Formula & Symmetry & Case & Theory & Remark & Result \\
\hline
ordered SnS$_{1.5}$Te$_{0.5}$ & No. 156 & $\mathrm{Vac_{S}}^{×}$ (site 4 of 6), supercell size: 48 atoms & r2SCAN+D3(BJ) & - & average outward displacement of the defect's nearest neighbors 0.038 Å; maximum host-atom displacement Δr$_{max}$ 0.654 Å \\
TiRuFeAl(110) & No. 216 & film 8.4 angstroms in thickness & DFT (r2SCAN) & doubtful & total magnetic moment per atom 0.4 μB per atom \\
Rh2AgSn2 & P4/mbm & - & DFT (PBEsol) & - & DOS near E$_{F}$ (about ±0.2 eV) 0.386 states/eV per atom; shear modulus (VRH average) 52.13 GPa; Young's modulus (Voigt–Reuss–Hill average) 140.7 GPa; C11 206.9 GPa; C12 137.6 GPa; C13 125.9 GPa \\
ordered MoS$_{0.25}$Se$_{1.5}$Te$_{0.25}$ & No. 156 & $\mathrm{Se_{i}}^{×}$, 48-atom supercell, elemental reference states & DFT-LDA & doubtful: it includes the strain energy of another functional's geometry & formation energy E$_{f}$ 1.6 eV \\